Simulation summary

According to DFT (r2SCAN), Tl3InF6 in Fm-3m has a principal EFG component V_zz at the In site of 0.00 ×10²¹ V/m², a principal EFG component V_zz at the F site of 6.17 ×10²¹ V/m² and a quadrupole asymmetry parameter for fluorine of 0.00.
At the DFT (r2SCAN) level, Zr4NbNi5Sn5 in R3m shows a principal EFG component V_zz at the Nb site of -1.98 ×10²¹ V/m², a quadrupole asymmetry parameter for niobium of 0.00, an absolute value of the nuclear quadrupole coupling constant of niobium of 15.3 MHz and a frequency of the uppermost Nb NQR line of 2.55 MHz.
At the DFT (r2SCAN) level, CaCu2BS4 in I-42m shows a principal EFG component V_zz at the Ca site of 0.60 ×10²¹ V/m², a quadrupole asymmetry parameter for calcium of 0.00, an absolute value of the nuclear quadrupole coupling constant of calcium of 0.587 MHz, a frequency of the uppermost Ca NQR line of 0.126 MHz, a principal EFG component V_zz at the Cu site of 1.67 ×10²¹ V/m² and a quadrupole asymmetry parameter for copper of 0.00.
At the r²SCAN+U+rVV10 level, NaScVBr6 in P-31c shows a principal EFG component V_zz at the Br site of -15.0 ×10²¹ V/m², a quadrupole asymmetry parameter for bromine of 0.05, an absolute value of the nuclear quadrupole coupling constant of bromine of 112 MHz and a frequency of the uppermost Br NQR line of 55.8 MHz.
According to DFT (r2SCAN), Mg2Rh2In in Immm has a principal EFG component V_zz at the Mg site of -1.43 ×10²¹ V/m², a quadrupole asymmetry parameter for magnesium of 0.39, an absolute value of the nuclear quadrupole coupling constant of magnesium of 6.88 MHz, a frequency of the uppermost Mg NQR line of 2.01 MHz, a principal EFG component V_zz at the Rh site of -9.59 ×10²¹ V/m² and a quadrupole asymmetry parameter for rhodium of 0.07.
At the r²SCAN+U level, MnAm2SbO7 in Imma shows a principal EFG component V_zz at the Mn site of 4.11 ×10²¹ V/m², a quadrupole asymmetry parameter for manganese of 0.46, an absolute value of the nuclear quadrupole coupling constant of manganese of 32.8 MHz, a frequency of the uppermost Mn NQR line of 9.48 MHz, a principal EFG component V_zz at the Sb site of 14.1 ×10²¹ V/m² and a quadrupole asymmetry parameter for antimony of 0.38.
At the r²SCAN+rVV10 level, Cs3Li2SnI9 in P-3m1 shows a principal EFG component V_zz at the Li site of 0.115 ×10²¹ V/m², a quadrupole asymmetry parameter for lithium of 0.00, an absolute value of the nuclear quadrupole coupling constant of lithium of 0.111 MHz, a frequency of the uppermost Li NQR line of 0.056 MHz, a principal EFG component V_zz at the Sn site of 0.24 ×10²¹ V/m² and a quadrupole asymmetry parameter for tin of 0.00.
At the r²SCAN+rVV10 level, δ-rubidium triiodoplumbate shows a principal EFG component V_zz at the Rb site of 0.63 ×10²¹ V/m², a quadrupole asymmetry parameter for rubidium of 0.75, an absolute value of the nuclear quadrupole coupling constant of rubidium of 2.03 MHz, a frequency of the uppermost Rb NQR line of 1.11 MHz, a principal EFG component V_zz at the Pb site of -8.69 ×10²¹ V/m² and a quadrupole asymmetry parameter for lead of 0.55.
According to r²SCAN+rVV10, La3SbAs2 in Immm has a principal EFG component V_zz at the Sb site of -1.84 ×10²¹ V/m², a quadrupole asymmetry parameter for antimony of 0.29, an absolute value of the nuclear quadrupole coupling constant of antimony of 24.1 MHz, a frequency of the uppermost Sb NQR line of 7.12 MHz, a principal EFG component V_zz at the As site of 1.36 ×10²¹ V/m² and a quadrupole asymmetry parameter for arsenic of 0.11.
According to DFT (r2SCAN), LaCe2Cu4Si4 in Immm has a principal EFG component V_zz at the La site of 4.59 ×10²¹ V/m², a quadrupole asymmetry parameter for lanthanum of 0.41, an absolute value of the nuclear quadrupole coupling constant of lanthanum of 22.9 MHz and a frequency of the uppermost La NQR line of 4.81 MHz.
According to DFT (r2SCAN), La2Pd4Al3Si in P-4m2 has a principal EFG component V_zz at the La site of 3.63 ×10²¹ V/m², a quadrupole asymmetry parameter for lanthanum of 0.22, an absolute value of the nuclear quadrupole coupling constant of lanthanum of 18.1 MHz, a frequency of the uppermost La NQR line of 3.86 MHz, a principal EFG component V_zz at the Si site of -2.16 ×10²¹ V/m² and a quadrupole asymmetry parameter for silicon of 0.00.
At the r²SCAN+rVV10 level, Gd6CoTe2 in P-62m shows a principal EFG component V_zz at the Co site of 10.7 ×10²¹ V/m², a quadrupole asymmetry parameter for cobalt of 0.00, an absolute value of the nuclear quadrupole coupling constant of cobalt of 109 MHz, a frequency of the uppermost Co NQR line of 23.4 MHz, a principal EFG component V_zz at the Te site of -9.47 ×10²¹ V/m² and a quadrupole asymmetry parameter for tellurium of 0.00.
At the DFT (r2SCAN) level, Ti2CuZn5 in I4/mmm shows a principal EFG component V_zz at the Ti site of 1.48 ×10²¹ V/m², a quadrupole asymmetry parameter for titanium of 0.00, an absolute value of the nuclear quadrupole coupling constant of titanium of 8.85 MHz, a frequency of the uppermost Ti NQR line of 1.90 MHz, a principal EFG component V_zz at the Cu site of -0.11 ×10²¹ V/m² and a quadrupole asymmetry parameter for copper of 0.00.
At the DFT (r2SCAN) level, ordered Ba0.125Sr0.5Ca0.375 in P4/nmm shows a principal EFG component V_zz at the Ba site of 0.79 ×10²¹ V/m², a quadrupole asymmetry parameter for barium of 0.01, an absolute value of the nuclear quadrupole coupling constant of barium of 4.49 MHz and a frequency of the uppermost Ba NQR line of 2.24 MHz.
According to DFT (r2SCAN), LaLuO2 in R-3m has a principal EFG component V_zz at the La site of -11.3 ×10²¹ V/m², a quadrupole asymmetry parameter for lanthanum of 0.00, an absolute value of the nuclear quadrupole coupling constant of lanthanum of 56.3 MHz, a frequency of the uppermost La NQR line of 12.1 MHz, a principal EFG component V_zz at the Lu site of 13.6 ×10²¹ V/m² and a quadrupole asymmetry parameter for lutetium of 0.00.
According to DFT (r2SCAN), Li4Ca3Si2N6 in C2/m has a principal EFG component V_zz at the Li site of 0.23 ×10²¹ V/m², a quadrupole asymmetry parameter for lithium of 0.39, an absolute value of the nuclear quadrupole coupling constant of lithium of 0.223 MHz, a frequency of the uppermost Li NQR line of 0.114 MHz, a principal EFG component V_zz at the Si site of -3.78 ×10²¹ V/m² and a quadrupole asymmetry parameter for silicon of 0.99.
According to DFT (r2SCAN), Nb2Mn3Pt4 in C2/m has a principal EFG component V_zz at the Nb site of 2.02 ×10²¹ V/m², a quadrupole asymmetry parameter for niobium of 0.75, an absolute value of the nuclear quadrupole coupling constant of niobium of 15.6 MHz and a frequency of the uppermost Nb NQR line of 2.48 MHz.
According to DFT (r2SCAN), La2NiAl6Si4 in R-3m has a principal EFG component V_zz at the La site of 0.63 ×10²¹ V/m², a quadrupole asymmetry parameter for lanthanum of 0.00, an absolute value of the nuclear quadrupole coupling constant of lanthanum of 3.13 MHz, a frequency of the uppermost La NQR line of 0.671 MHz and a principal EFG component V_zz at the Ni site of 0.03 ×10²¹ V/m².
At the r²SCAN+rVV10 level, NaPbCl3 in Cmcm shows a principal EFG component V_zz at the Na site of -0.49 ×10²¹ V/m², a quadrupole asymmetry parameter for sodium of 0.96, an absolute value of the nuclear quadrupole coupling constant of sodium of 1.23 MHz, a frequency of the uppermost Na NQR line of 0.703 MHz, a principal EFG component V_zz at the Pb site of 2.62 ×10²¹ V/m² and a quadrupole asymmetry parameter for lead of 0.62.
According to DFT (r2SCAN), Y2Zr2GaSb in I4mm has a principal EFG component V_zz at the Zr site of -1.59 ×10²¹ V/m², a quadrupole asymmetry parameter for zirconium of 0.49, an absolute value of the nuclear quadrupole coupling constant of zirconium of 6.76 MHz, a frequency of the uppermost Zr NQR line of 1.95 MHz, a principal EFG component V_zz at the Ga site of -0.87 ×10²¹ V/m² and a quadrupole asymmetry parameter for gallium of 0.00.
At the DFT (r2SCAN) level, TiNiSi-type MnCoGe shows a principal EFG component V_zz at the Mn site of -1.98 ×10²¹ V/m², a quadrupole asymmetry parameter for manganese of 0.27, an absolute value of the nuclear quadrupole coupling constant of manganese of 15.8 MHz, a frequency of the uppermost Mn NQR line of 4.67 MHz, a principal EFG component V_zz at the Co site of -2.85 ×10²¹ V/m² and a quadrupole asymmetry parameter for cobalt of 0.10.
At the DFT (r2SCAN) level, ferroelectric rubidium dihydrogen orthophosphate shows a principal EFG component V_zz at the Rb site of -2.84 ×10²¹ V/m², a quadrupole asymmetry parameter for rubidium of 0.71, an absolute value of the nuclear quadrupole coupling constant of rubidium of 9.16 MHz, a frequency of the uppermost Rb NQR line of 4.95 MHz, a principal EFG component V_zz at the H site of 1.90 ×10²¹ V/m² and a quadrupole asymmetry parameter for hydrogen of 0.12.
At the DFT (r2SCAN) level, ScMg2Sn2 in Cmcm shows a principal EFG component V_zz at the Sc site of -0.22 ×10²¹ V/m², a quadrupole asymmetry parameter for scandium of 0.10, an absolute value of the nuclear quadrupole coupling constant of scandium of 1.15 MHz and a frequency of the uppermost Sc NQR line of 0.247 MHz.
According to DFT (r2SCAN), Hf6CN5 in C2/m has a principal EFG component V_zz at the C site of -0.08 ×10²¹ V/m² and a quadrupole asymmetry parameter for carbon of 0.19.
According to DFT (r2SCAN), Gd2MoO3(SeO3)3 in P-1 has a principal EFG component V_zz at the Mo site of 10.0 ×10²¹ V/m², a quadrupole asymmetry parameter for molybdenum of 0.74, an absolute value of the nuclear quadrupole coupling constant of molybdenum of 5.33 MHz and a frequency of the uppermost Mo NQR line of 1.47 MHz.
At the DFT (r2SCAN) level, Fe2RuGe in Pmmm shows a principal EFG component V_zz at the Ru site of -4.89 ×10²¹ V/m², a quadrupole asymmetry parameter for ruthenium of 0.66, an absolute value of the nuclear quadrupole coupling constant of ruthenium of 54.4 MHz, a frequency of the uppermost Ru NQR line of 15.2 MHz, a principal EFG component V_zz at the Ge site of -6.88 ×10²¹ V/m² and a quadrupole asymmetry parameter for germanium of 0.30.
At the r²SCAN+rVV10 level, C19H16CrO3Si in P-1 shows a principal EFG component V_zz at the Cr site of 3.27 ×10²¹ V/m², a quadrupole asymmetry parameter for chromium of 0.22, an absolute value of the nuclear quadrupole coupling constant of chromium of 11.8 MHz, a frequency of the uppermost Cr NQR line of 5.97 MHz, a principal EFG component V_zz at the Si site of 2.90 ×10²¹ V/m² and a quadrupole asymmetry parameter for silicon of 0.85.
According to DFT (r2SCAN), ScMnSb2 in P4/nmm has a principal EFG component V_zz at the Sc site of -1.22 ×10²¹ V/m², a quadrupole asymmetry parameter for scandium of 0.00, an absolute value of the nuclear quadrupole coupling constant of scandium of 6.52 MHz, a frequency of the uppermost Sc NQR line of 1.40 MHz, a principal EFG component V_zz at the Mn site of -0.41 ×10²¹ V/m² and a quadrupole asymmetry parameter for manganese of 0.00.
At the DFT (r2SCAN) level, Ca5As2OS in Cmc21 shows a principal EFG component V_zz at the O site of 2.62 ×10²¹ V/m², a quadrupole asymmetry parameter for oxygen of 0.54, an absolute value of the nuclear quadrupole coupling constant of oxygen of 1.62 MHz, a frequency of the uppermost O NQR line of 0.463 MHz, a principal EFG component V_zz at the S site of 1.25 ×10²¹ V/m² and a quadrupole asymmetry parameter for sulfur of 0.91.
According to DFT (r2SCAN), La5Pd2In19 in P4/mmm has a principal EFG component V_zz at the Pd site of -1.71 ×10²¹ V/m², a quadrupole asymmetry parameter for palladium of 0.00, an absolute value of the nuclear quadrupole coupling constant of palladium of 27.3 MHz and a frequency of the uppermost Pd NQR line of 8.20 MHz.
According to r²SCAN+U, LiTi8O16 in P1 has a principal EFG component V_zz at the Li site of 0.164 ×10²¹ V/m², a quadrupole asymmetry parameter for lithium of 0.74, an absolute value of the nuclear quadrupole coupling constant of lithium of 0.158 MHz and a frequency of the uppermost Li NQR line of 0.086 MHz.
According to r²SCAN+rVV10, Rb2BaU2S7 in I4/mmm has a principal EFG component V_zz at the Rb site of -0.52 ×10²¹ V/m², a quadrupole asymmetry parameter for rubidium of 0.00, an absolute value of the nuclear quadrupole coupling constant of rubidium of 1.67 MHz, a frequency of the uppermost Rb NQR line of 0.833 MHz, a principal EFG component V_zz at the Ba site of -0.44 ×10²¹ V/m² and a quadrupole asymmetry parameter for barium of 0.00.